Computed values

* HfNiGe (100) surface (Pnma, No. 62), 6.4 Å slab: DFT-PBEsol density of states within about 0.2 eV of the Fermi energy 0.621 states/eV per atom
* V2CGe (P63/mmc), (11-20) surface, 4.5 Å film: DFT-HSE06 density of states within about 0.2 eV of the Fermi energy 0.414 states/eV per atom
* EuRu2As2, (101) film, about 8 Å thick, with Sb for the outermost As: DFT-PBEsol density of states within about 0.2 eV of the Fermi energy 1.505 states/eV per atom, degree of spin polarisation around EF 45.00 %, largest local magnetic moment (spin contribution) 6.757 μB
* TiTa2NbMo4 (11-20) surface (R-3m, No. 166), 9.0 Å slab: DFT-PBEsol density of states within about 0.2 eV of the Fermi energy 0.971 states/eV per atom